First-principles data

Calculations on a perovskite cell of 8 BaTiO3 units with 1 of its barium atoms replaced by zinc (stress-free, space group P4mm, pseudocubic axes a ≤ b ≤ c, single domain at 0 K and fixed strain) with r2SCAN+rVV10 with PBEsol's Born charges and ε∞ (remark: this method missed its lab check; the cell is polar, so this may be a frozen ferroelectric's response) yield a b-axis relative permittivity between −1 and +1 MV/cm of 114, a b-axis polarisation at 1 MV/cm relative to zero field of 10.03 μC/cm² and an ESD at 1 MV/cm along b of 4.21 J/cm³.
Calculations on SrTiO3 (perovskite, 8 f.u. cell, 4 Ca in place of Sr, 4 Zr in place of Ti) (one quasi-random cell, stress-free, space group P1, pseudocubic axes a ≤ b ≤ c, single domain at 0 K and fixed strain) with r2SCAN+rVV10 with PBEsol's Born charges and ε∞ (remark: this method missed its lab check; the perovskite cell's tilts and polarity may come from its cation order; seems to include a switch that may be irreversible; the cell is polar, so this may be a frozen ferroelectric's response; omits the quantum motion that keeps real SrTiO3 non-polar) yield an a-axis large-signal dielectric constant κ for a ±1 MV/cm field swing of 96.8, an induced polarization along the a axis at 1 MV/cm for the stiffer field polarity of 5.86 μC/cm², an energy storage density (ESD) at 1 MV/cm in the stiffer of the ±a directions of 2.63 J/cm³, an induced polarization along the a axis at 1 MV/cm for the softer field polarity of 11.11 μC/cm² and an ESD at 1 MV/cm along a (softer bias polarity) of 3.48 J/cm³.